Computed values

crystal	symmetry	case	method	remark	result
a Si vacancy near the interface of Si4O5N2 on Si(001)	-	8.9 Å into the Si from interface 2, at a site bonded to 4 Si	HISS	one site in one model; a nearby site is lower; a lower state of another sort isn't counted; a broken-symmetry spin state; the same calculation in HSE06 missed its lab check	effective correlation energy U (charge +1) 0.17 eV; effective correlation energy U (charge 0) 0.86 eV
aqueous [Ru(CH3N5)2(OH)2(H2O)2]⁺	-	octahedral, doublet, ligand bound by 2 ring N, protonated at ring N ×2; ligand, in any protonation state: 5-aminotetrazolate	ωB97M-V/SMD//B3LYP-D4 with no outer waters	-	HOMO energy -8.844 eV; LUMO energy (may be a diffuse state) -0.110 eV; continuum solvation energy -300.2 kJ/mol; dipole moment (about the center of mass) 3.14 D
gas-phase reaction MoOF4 + C6H5OH → Mo(OC6H5)(OH)F4	-	second reactant: a molecular model of a phenolic hydroxyl; surface modeled: an oxidised carbon mask, or a resist	transition-state theory with Eckart tunneling on ωB97M-V//ωB97X-D3(BJ) (ωB97X-V for some structures)	not checked against measurements	log10 of the rate constant in cm³ molecule⁻¹ s⁻¹ (100 °C, high-pressure limit) -28.7; log10 of the rate constant in cm³ molecule⁻¹ s⁻¹ (200 °C, high-pressure limit) -25.9; log10 of the rate constant in cm³ molecule⁻¹ s⁻¹ (300 °C, high-pressure limit) -24.0; log10 of the rate constant in cm³ molecule⁻¹ s⁻¹ (400 °C, high-pressure limit) -22.7
gallium nitride (GaN)	No. 186	WZ, [2-1-13] tension, other σij = 0	r2SCAN	-	transverse strain (along [01-10], at 1% tensile strain) -0.2 %; transverse strain (along [01-10], at 2.5% tensile strain) -0.4 %; transverse strain (along [01-10], at 5% tensile strain) -0.8 %; transverse strain (along [01-10], at 7.5% tensile strain) -1.1 %; transverse strain (along [01-10], at 10% tensile strain) -1.3 %; transverse strain (along [01-10], at 12.5% tensile strain) -1.4 %
AlN(0001) with three NH2 and one NH3 per four surface Al atoms	-	reaction N-H* + MoCp2H2 → N-MoH2(C5H5)* + CpH (MoCp2H2 = bis(cyclopentadienyl)dihydridomolybdenum), supercell area 1.00 nm², p_gas = 10 Pa	transition-state theory on optB88-vdW//r²SCAN+rVV10	r2SCAN+rVV10 missed its lab check on sticking probabilities; other bonds change too; the polar slab has an unscreened field	log10 of the net rate per site in s⁻¹, ignoring competing reactions (150 °C) -27.8; log10 of the net rate per site in s⁻¹, ignoring competing reactions (250 °C) -22.6; log10 of the net rate per site in s⁻¹, ignoring competing reactions (350 °C) -19.0; log10 of the net rate per site in s⁻¹, ignoring competing reactions (450 °C) -16.4
Au-Al compound Au2Al	No. 62	r²SCAN geometry, b < a < c setting	r²SCAN + Boltzmann transport with a constant mean free path	this method missed its lab check	ordinary weak-field Hall coefficient at 295 K (negative if electron-like) (field along a) 2.81 ×10⁻¹⁰ m³/C; ordinary weak-field Hall coefficient at 295 K (negative if electron-like) (field along b) 0.970 ×10⁻¹⁰ m³/C; ordinary weak-field Hall coefficient at 295 K (negative if electron-like) (field along c) 4.80 ×10⁻¹⁰ m³/C; ordinary weak-field Hall coefficient at 295 K (negative if electron-like) (averaged over directions) 2.86 ×10⁻¹⁰ m³/C
the gas-phase dissociative ionization e⁻ + GaF3(CO) → GaF2(CO) + F⁺ + 2 e⁻	-	-	ωB97M-V//ωB97X-D3(BJ)	not checked against measurements	thermochemical threshold energy at 0 K 22.79 eV
substitutional C at a site 4.6 Å below the Ru(10-10) surface	-	carbon relaxes away from the ideal site	rev-vdW-DF2	this method missed its lab check on pure metals	substitution energy (C taken from gaseous CH4 minus 2 H2, Ru returned to solid Ru) 4.56 eV